Simulation summary

Formula & System & Functional & Remark & d$_{avg}$ of the bonds involved in the stretching mode [Å] \\
\hline
hydroxylated α-cristobalite SiO$_{2}$(101) (single silanols, 4.9 OH/nm²) & band of the C-C stretch of CH3 bonded to C (mixed with the rock of CH3 bonded to C; skeletal bend at C bonded to three C and O; the higher in wavenumber of 2 such; 2 modes per cell) at the reacting site after the step O-HfCl3* + tBuOH → O-HfCl2(OtBu)* + HCl (earlier: HfCl4 binds at O-H and loses Cl as HCl), simulation cell of 1.6 nm² & rev-vdW-DF2 & the product may have lower forms & 1.527 \\